## Ti2Rh3 (I4/mmm), (001) slab, 22.4 Å thick film
r²SCAN results
mean nearest-neighbour (NN) spacing: 2.552 Å
separation of the film's two opposite outermost atomic planes: 20.71 Å
smallest interatomic separation: 2.501 Å

## Cu8In (I4/mmm), (100) slab, 7.8 Å thick film
r²SCAN results
mean nearest-neighbour (NN) spacing: 2.451 Å
separation of the film's two opposite outermost atomic planes: 6.272 Å
smallest interatomic separation: 2.367 Å

## LaYBi (P4/nmm), (100) slab, 9.2 Å thick film
r²SCAN results
mean nearest-neighbour (NN) spacing: 3.286 Å
separation of the film's two opposite outermost atomic planes: 7.316 Å
smallest interatomic separation: 3.234 Å

## Rh3Ni4, slab model of the (001) surface, film thickness ~12 Å, {100}-oriented with respect to the parent cubic axes, Co in place of the outermost Rh
GGA-PBEsol results
mean nearest-neighbour (NN) spacing: 2.432 Å
geometric thickness (center to center of the outermost atoms): 9.870 Å
nearest-neighbor distance between a substituted site and the rest of the film: 2.372 Å

## Ba4SSe3 (R-3m), (11-20) slab, 6.9 Å thick film
HSE results
mean nearest-neighbour (NN) spacing: 3.203 Å
separation of the film's two opposite outermost atomic planes: 4.616 Å
smallest interatomic separation: 3.137 Å

## Mg3IrGa3Ge2 (P-62m), (10-10) slab, 11.8 Å thick film
r²SCAN results
mean nearest-neighbour (NN) spacing: 2.602 Å
separation of the film's two opposite outermost atomic planes: 10.22 Å
smallest interatomic separation: 2.525 Å

## Pd7Ag2 (P-31m), (11-20) slab, 9.6 Å thick film
r²SCAN results
mean nearest-neighbour (NN) spacing: 2.713 Å
separation of the film's two opposite outermost atomic planes: 8.468 Å
smallest interatomic separation: 2.679 Å

## BaRhPdSb2, slab model of the (100) surface, about 9 Å thick, orientation given in the ordered crystal's axes, with nickel in place of the outermost rhodium
GGA-PBEsol results
mean nearest-neighbour (NN) spacing: 2.708 Å
geometric thickness (center to center of the outermost atoms): 7.241 Å
nearest-neighbor distance between a substituted site and the rest of the film: 2.473 Å

## Ti4VGe3 (I4/mcm), (100) slab, 9.9 Å thick film
r²SCAN results
mean nearest-neighbour (NN) spacing: 2.572 Å
separation of the film's two opposite outermost atomic planes: 9.159 Å
smallest interatomic separation: 2.502 Å

## Cu2SiTe3 (Imm2), (100) slab, 8.4 Å thick film
r²SCAN results
mean nearest-neighbour (NN) spacing: 2.516 Å
separation of the film's two opposite outermost atomic planes: 6.952 Å
smallest interatomic separation: 2.478 Å

## V4ZnGeC2 (P-6m2), (11-20) surface, 5.9 Å film
r²SCAN results
mean nearest-neighbour (NN) spacing: 2.091 Å
separation of the film's two opposite outermost atomic planes: 4.917 Å
smallest interatomic separation: 1.904 Å

## ScAu2Si (Cmcm), (001) slab, 3.5 Å thick film
GGA-PBEsol results
mean nearest-neighbour (NN) spacing: 2.611 Å
separation of the film's two opposite outermost atomic planes: 2.824 Å
smallest interatomic separation: 2.602 Å

## Li2BaCd2Ge2 (R-3m), (10-11) slab, 11.7 Å thick film
r²SCAN results
mean nearest-neighbour (NN) spacing: 2.779 Å
separation of the film's two opposite outermost atomic planes: 10.95 Å
smallest interatomic separation: 2.612 Å

## Y6RuSb2 (P-62m), (10-10) surface, 21.1 Å film
r²SCAN results
mean nearest-neighbour (NN) spacing: 3.035 Å
separation of the film's two opposite outermost atomic planes: 19.52 Å
smallest interatomic separation: 2.791 Å

## Ru6Pt (C2/m), (100) surface, 13.3 Å film
GGA-PBEsol results
mean nearest-neighbour (NN) spacing: 2.596 Å
separation of the film's two opposite outermost atomic planes: 12.45 Å
smallest interatomic separation: 2.531 Å

## TiTa2W4 (C2/m), (001) surface, 7.1 Å film
r²SCAN results
mean nearest-neighbour (NN) spacing: 2.599 Å
separation of the film's two opposite outermost atomic planes: 5.725 Å
smallest interatomic separation: 2.542 Å

## Ca3RhCu (Pmmn), (001) slab, 12.9 Å thick film
r²SCAN results
mean nearest-neighbour (NN) spacing: 2.751 Å
separation of the film's two opposite outermost atomic planes: 11.69 Å
smallest interatomic separation: 2.447 Å

## Pd3Au8 (C2/m), (100) surface, 8.6 Å film
r²SCAN results
mean nearest-neighbour (NN) spacing: 2.789 Å
separation of the film's two opposite outermost atomic planes: 7.839 Å
smallest interatomic separation: 2.742 Å

## SrSb2 (P21/m), (110) surface, 9.5 Å film
r²SCAN results
mean nearest-neighbour (NN) spacing: 2.993 Å
separation of the film's two opposite outermost atomic planes: 8.515 Å
smallest interatomic separation: 2.747 Å

## Rh2MoO6 (P42/mnm), (001) slab, 9.0 Å thick film
r²SCAN results
mean nearest-neighbour (NN) spacing: 1.902 Å
separation of the film's two opposite outermost atomic planes: 7.351 Å
smallest interatomic separation: 1.796 Å

## Sc3In2Te6 (C2/m), (110) slab, 17.8 Å thick film
r²SCAN results
mean nearest-neighbour (NN) spacing: 2.905 Å
separation of the film's two opposite outermost atomic planes: 17.30 Å
smallest interatomic separation: 2.773 Å

## Zr2VC (P63/mmc), (11-20) slab, 6.4 Å thick film
r²SCAN results
remark: doubtful
mean nearest-neighbour (NN) spacing: 2.268 Å
separation of the film's two opposite outermost atomic planes: 4.970 Å
smallest interatomic separation: 2.116 Å

## Y3Zn2Ga (P4/mmm), (110) slab, 9.9 Å thick film
r²SCAN results
mean nearest-neighbour (NN) spacing: 3.031 Å
separation of the film's two opposite outermost atomic planes: 7.601 Å
smallest interatomic separation: 2.996 Å

## CrCo (Pmma), (001) surface, 8.6 Å film
r²SCAN results
mean nearest-neighbour (NN) spacing: 2.379 Å
separation of the film's two opposite outermost atomic planes: 6.883 Å
smallest interatomic separation: 2.346 Å

## fluorite-type BaF2, (110) slab, 10.9 Å thick film
HSE results
mean nearest-neighbour (NN) spacing: 2.617 Å
separation of the film's two opposite outermost atomic planes: 8.626 Å
smallest interatomic separation: 2.567 Å

## Pb5S4Se (I4/m), (001) slab, 11.9 Å thick film
r²SCAN results
mean nearest-neighbour (NN) spacing: 2.724 Å
separation of the film's two opposite outermost atomic planes: 9.188 Å
smallest interatomic separation: 2.692 Å

## PdZrAs2 (P4/nmm), (100) surface, 13.5 Å film
r²SCAN results
mean nearest-neighbour (NN) spacing: 2.615 Å
separation of the film's two opposite outermost atomic planes: 12.00 Å
smallest interatomic separation: 2.454 Å

## NbMo2 (I4/mmm), (001) slab, 4.8 Å thick film
r²SCAN results
mean nearest-neighbour (NN) spacing: 2.679 Å
separation of the film's two opposite outermost atomic planes: 2.886 Å
smallest interatomic separation: 2.679 Å

## Si2Te (Cmcm), sheet, 2 layers
r2SCAN+rVV10 results
mean nearest-neighbour (NN) spacing: 2.416 Å
geometric thickness (center to center of the outermost atoms): 17.42 Å
mean layer spacing: 10.17 Å

## Ti4CoZn3 (P4/mmm), (110) slab, 6.4 Å thick film
GGA-PBEsol results
mean nearest-neighbour (NN) spacing: 2.576 Å
separation of the film's two opposite outermost atomic planes: 4.419 Å
smallest interatomic separation: 2.358 Å

## Ru4AuAl5 (P4/mmm), (110) slab, 4.3 Å thick film
r²SCAN results
mean nearest-neighbour (NN) spacing: 2.526 Å
separation of the film's two opposite outermost atomic planes: 2.652 Å
smallest interatomic separation: 2.505 Å

## TiCoNi2Al2 (Cmmm), (010) slab, 6.2 Å thick film
r²SCAN results
mean nearest-neighbour (NN) spacing: 2.465 Å
separation of the film's two opposite outermost atomic planes: 4.189 Å
smallest interatomic separation: 2.433 Å